{"formula": "amorphous mixed oxide of indium, gallium and zinc in the atomic proportions 2:1:3", "case": "H atom (neighbours Zn at 1.60 Å (which has 3 O), Zn at 1.87 Å (4 O); nearest O at 2.43 and 2.51 Å) at an O vacancy holding two H (charge 0; as two H on metals; the missing O was bonded to 2 In and 2 Zn; nearest metals In at 2.2 Å, In at 2.2 Å, Zn at 2.4 Å, Zn at 3.1 Å and Zn at 3.1 Å)", "xc": "DFT (r2SCAN)", "remark": "such values missed their lab check, which had only other elements; a learned potential made the glass", "C_Q(²H) [MHz]": 0.051, "quadrupole asymmetry parameter η": 0.56}
{"formula": "amorphous GaZnO_x (Ga/Zn = 5/1)", "case": "H atom (of a hydroxyl; nearest O at 0.970 and 1.90 Å; its O has Ga at 1.92 Å (which has 5 O), Ga at 2.17 Å (5 O)) at interstitial H (charge -1; as a hydroxyl; nearest metals Ga at 2.3 Å, Ga at 2.3 Å, Zn at 3.0 Å, Ga at 3.0 Å and Ga at 3.1 Å)", "xc": "LAK on r2SCAN geometries", "remark": "such values missed their lab check, which had only other elements; a learned potential made the glass; the structure isn't a minimum in HSE06; metals trap two of the electrons", "C_Q(²H) [MHz]": 0.275, "quadrupole asymmetry parameter η": 0.11}